Computed values

MACE-MPA-0+D3(BJ) (machine-learned potential) run on Al₂GeO₅ (space group Cmcm) finished: shear modulus (VRH average) = 100.7 GPa, polycrystalline Young's modulus (Hill) = 257.5 GPa, highest zone-center phonon frequency of the computed cell = 898.7 1/cm, polycrystalline Poisson's ratio ν (Hill average) = 0.278, aggregate compressional wave velocity V_P = 8.745 km s⁻¹, polycrystalline transverse sound velocity = 4.846 km s⁻¹
PET-MAD-S 1.6+D3(BJ) (machine-learned potential) run on Sb₂Se₂Te (space group C2/m) finished: shear modulus (VRH average) = 19.42 GPa, polycrystalline Young's modulus (Hill) = 49.63 GPa, polycrystalline Poisson's ratio ν (Hill average) = 0.278